Computed values

According to r2SCAN+rVV10, non-polar orthorhombic (Pbcn) HfO2 with La on 12.5% of the cation sites and compensating vacancies on 3.12% of the O sites, with the dopants clustered on neighbouring sites (stress-free, Hf28La4O62 cell) (remark: not checked against measurements) has a smallest pseudocubic lattice constant of 5.011 Å, a b$_{pc}$ (a$_{pc}$ ≤ b$_{pc}$ ≤ c$_{pc}$) of 5.224 Å and a max(a$_{pc}$, b$_{pc}$, c$_{pc}$) of 5.649 Å.
At the DFT (r2SCAN) level, polar o-Hf$_{0.5}$Zr$_{0.5}$O$_2$ with 12.5% of the cations replaced by Ce (-2% biaxial strain relative to the polar phase's (001) plane, lowest-energy orientation for this phase, one Hf$_{14}$Zr$_{14}$Ce$_4$O$_{64}$ SQS cell) (remark: not checked against measurements) shows a smallest pseudocubic lattice constant of 5.003 Å, a b$_{pc}$ (a$_{pc}$ ≤ b$_{pc}$ ≤ c$_{pc}$) of 5.199 Å and a max(a$_{pc}$, b$_{pc}$, c$_{pc}$) of 5.329 Å.
According to r2SCAN with semicore states, an O atom (bonded to 1 In, 1 Ga and 1 Zn at 1.86 to 2.13 Å) in a-InGaZnO (In:Ga:Zn = 1:3:2) (non-defective cell, melt-quench realization 6) (remark: such values missed their lab check; a learned potential made the glass; the sign means little, as η is near 1) has a C_Q (e²qQ/h) of ¹⁷O of 4.38 MHz.
At the DFT (r2SCAN) level, palladium silicide [P$\bar{6}$2m] (Fe$_2$P-type, uniaxial tension along [0001], other stress components relaxed) (remark: past the first instability in r2SCAN) shows an energy relative to the unstrained structure at 27.5% tensile strain of 247.1 meV atom⁻¹, an energy relative to the unstrained structure at 30% tensile strain of 288.6 meV atom⁻¹, an energy relative to the unstrained structure at 32.5% tensile strain of 331.2 meV atom⁻¹, an energy relative to the unstrained structure at 35% tensile strain of 374.5 meV atom⁻¹, an energy relative to the unstrained structure at 37.5% tensile strain of 418.4 meV atom⁻¹ and an energy relative to the unstrained structure at 40% tensile strain of 462.5 meV atom⁻¹.
According to DFT-PBEsol, CdSe [F-43m] (in tension along [111], other stresses relaxed) has a σ$_{true}$ (tension, ε = 15%) of 8.63 GPa, a σ$_{true}$ (tension, ε = 16.9%) of 8.96 GPa, a σ$_{true}$ (tension, ε = 17.5%) of 8.93 GPa, a σ$_{true}$ (tension, ε = 18.8%) of 8.67 GPa and a σ$_{true}$ (tension, ε = 20%) of 7.88 GPa.
According to B3LYP-D4/C-PCM with no outer waters, [Au(C$_2$H$_4$NO$_2$)(OH)]⁻(aq) (linear, singlet, ligand bound by 1 amine N; ligand, in any protonation state: glycinate) has a bond distance d(O–H) for the H with the most positive atomic charge of 0.969 Å, a zero-point energy of 216.2 kJ/mol and a coordination number of the Au center of 2.
According to r2SCAN on r2SCAN+rVV10 geometries, γ-InSe (R3m) with P on 3.12% of the Se sites (5.3×10²⁰ cm⁻³) (bulk layered crystal, periodic array of neutral dopants, site beside 3 In (in its layer's lower half, along z), at the undoped r2SCAN+rVV10 lattice, site symmetry 3m) (remark: the same calculation in HSE06 missed its lab check; another form is close in energy, and other methods may prefer it) has a relative change in the optical effective mass due to spin-orbit coupling for the undoped host at the same hole density in the rigid-band approximation of 1 %.
At the rev-vdW-DF2 level, an ordered monolayer of the silanetriol C8H20O3Si (O-H* + R-Si(OH)3 → O-Si(OH)2R* + H2O, R = octyl) on Si(111), with one OH on each top Si atom (3.13 molecules per nm², 2 per cell) (remark: this kind of calculation missed its lab check; the silanes aren't cross-linked) shows a molecular layer thickness, taken as the vertical distance from the uncoated surface's top atom to the layer's top atom, H not counted of 7.8 Å.
According to BEEF-vdW on rev-vdW-DF2 geometries, an ordered monolayer of the alcohol C12H26O (R-OH → RO* + H*, R = dodecyl, H* on a surface anion) on uncoated rutile-phase GeO$_2$(110) (2.8 × 10¹⁴ molecules/cm², 1 per cell) (remark: this kind of calculation missed its lab check; sensitive to the slab's thickness; such changes were mostly too negative) has a coating-induced vacuum level shift without band bending of -1.54 eV.
According to hybrid DFT (HSE06), F replacing N paired with Fe replacing Ga in wurtzite gallium nitride [P6$_3$mc] (charge +1, spin 2, about Cs symmetry, nucleus: Ga with 4 N at 1.94 to 1.95 Å, 3.01 Å from the atom with the most spin, mean of 2 alike) (remark: the isotropic part lacks core polarization) has a ⁶⁹Ga principal hyperfine coupling constant (smallest in magnitude) of 7.18 MHz, an intermediate-magnitude principal value of the ⁶⁹Ga hyperfine tensor of 8.18 MHz and a largest-magnitude principal value of the ⁶⁹Ga hyperfine tensor of 10.3 MHz.
According to DFT-PBEsol, randomly placed Pd atoms on Ni sites in nickel monosilicide [Pnma] (24% of Ni sites, equivalent to 12.0 per 100 total lattice sites) has a calculated density of 6.51 g cm⁻³ and a relative volume difference from the pristine crystal with the same number of sites (uncertain by 0.5 percentage points or more) of 5.8 %.
According to HSE06+D3(BJ), an O vacancy in the near-interface region of amorphous Al$_2$O$_3$ on a single WSe$_2$ layer (z = 4.8 Å into a-Al$_2$O$_3$ (z = 0 at interface 1), bonding neighbors: 3 Al) (remark: one site in one model; this method missed its lab check) has an isotropic hyperfine coupling constant A$_{iso}$ of the 27Al nucleus with the most spin density, charge state +1 of 382.8 MHz.
At the harmonic transition-state theory on optB88-vdW//rev-vdW-DF2 level, H$_2$* + F* → HF* + H* on Ir(211) (14.6 F/nm² precoverage) (supercell area of 1.09 nm²) (remark: the same calculation in rev-vdW-DF2 missed its lab check on clean surfaces' barriers; the layer rearranges into a higher form than its reference, and a lower one may exist; the layer has a lower arrangement that the search missed; a lower minimum lies just before the saddle) shows a base-10 logarithm of the per-site forward rate constant in s⁻¹ at 200 °C and unit coverages of 8.7, a base-10 logarithm of the per-site forward rate constant in s⁻¹ at 300 °C and unit coverages of 8.7 and a base-10 logarithm of the per-site forward rate constant in s⁻¹ at 400 °C and unit coverages of 8.8.
According to DFT (r2SCAN), diffusion of interstitial Cu in wurtzite beryllium oxide [P6$_3$mc] (path: the lowest for long-range travel within one plane, charge 0) (remark: a rival form or path lies close; the supercell may bias an open shell's anisotropy; not checked against measurements) has a slope of migration energy vs. tensile biaxial strain in the (001) plane of 34 meV/%, a (∂E$_m$/∂ε)_min over orientations, uniaxial stress along [100], tension positive of 9 meV/% and a max. dE_m/dε over orientations (uniaxial stress ∥ [100], tensile ε > 0) of 14 meV/%.
At the binary-encounter-Bethe (BEB) theory on G0W0 levels//ωB97X-D3(BJ) level, gaseous GaMe2(OSiMe3) (name: dimethyl(trimethylsiloxo)gallium) (remark: this method missed its lab check) shows a maximum total electron-impact ionization cross section of 24.3 Å².
According to r2SCAN+rVV10, the reaction H2O(g) + C2H5* → OH* + C2H6(g) (exchange with a surface group; the molecule's H atom bonds to the surface group's C atom, and the rest of the molecule stays on the surface) at a surface Al atom on otherwise unpassivated AlN(10$\bar{1}$0) surface (H on an adjacent N, 1.23 nm² surface cell) has a ΔE$_{ZPE}$ of the overall reaction, from separated reactants to separated products of 0.08 eV.
At the DFT (r2SCAN) level, single-layer SnS-type Sn$_2$STe with upper Sn/S and lower Sn/Te atoms (with no polar displacement, on its own relaxed lattice) (remark: not checked against measurements; the gap closes away from the polar form, so it's sensitive to the k-mesh) shows an energy relative to the polar phase of 173.75 meV per 4-atom cell.
According to PBEsol ΔSCF on r2SCAN+rVV10 geometries, an F atom (bonded to C) of intact adsorbed CH2F2 on am-HfO$_2$ with a surface OH concentration of 6.7 per nm² (adsorbate coverage of 0.84 per nm²) (remark: not checked against measurements; one small patch, and a learned potential made the glass) has a F 1s BE shift (reference: F attached to C in CH$_2$F$_2$ vapor) of -1.24 eV.
At the rev-vdW-DF2 level, the band of the symmetric Mo-C stretch of CH bonded to two C and two Mo (mixed with the Mo-C stretch of CH bonded to two C and Mo; skeletal bend at CH bonded to two C and two Mo; one mode per cell) at the reacting site after the step RuCp2 → Ru(C5H5)* + C5H5* on pristine Mo(110) slab (1.1 nm² surface cell) (remark: not checked against measurements; the product may have lower forms) shows a surface-normal component of the infrared intensity per cell of 0.1 km/mol.
At the rev-vdW-DF2 level, the band of the antisymmetric Mo-O stretch of O bonded to Mo and Y (2 modes per cell) at the reacting site after the step O-H* + MoO2Cl2 → O-MoO2Cl* + HCl on hydroxylated bixbyite-type Y$_2$O$_3$(111) (3.1 bridging OH nm⁻²) (1.9 nm² surface cell) (remark: such values missed their lab check in r2SCAN+rVV10; the product may have lower forms) shows an intensity-weighted mean harmonic frequency of 884 cm-1.
At the r2SCAN ΔSCF on r2SCAN+rVV10 geometries level, a surface O atom (bonded to 4 La; 1.1 Å below the adsorbate-free surface's top heavy atom) beside reacted H2S (split into SH (on La) and H (on O)) on unfunctionalized (0001) face of hexagonal La$_2$O$_3$ (adsorbate coverage of 0.83 per nm²) (remark: its lab check passed, but had no case like this; the substrate's O line converged slowly; other products may be lower; a little less sure, as it converged slowly) shows an O 1s core-level shift with respect to the substrate line of -0.27 eV and a core-hole screening contribution to the O 1s BE shift relative to the substrate signal of 0.07 eV.
At the ωB97M-V//ωB97X-D3(BJ) level, the gas-phase dissociation WO2(NEt2)2 → WO2(NEt2) + NEt2 (remark: not checked against measurements) shows an energy required to break the bond at T = 0 K of 3.82 eV.
According to RPBE, TaAl3 [I4/mmm] (D022 structure, in shear on (110) along [1-11], other stresses relaxed) (remark: not checked against measurements; in r2SCAN an instability sets in before the peak) has a shear strain (engineering) at peak stress of 21 %.
According to r2SCAN+rVV10, the Ge adatom on single-layer 1T-PtSe$_2$ has a closest Pt separation at the energetically most favourable adsorption site of 2.46 Å, an adatom height at the lowest-energy site, relative to the outermost atom of the clean surface of 1.10 Å, a net Bader charge at the lowest-energy adsorption site of 0.67 e and a magnitude of the Hirshfeld atomic spin population N↑ − N↓ of the adatom at the minimum-energy site of 0.00 Bohr magnetons.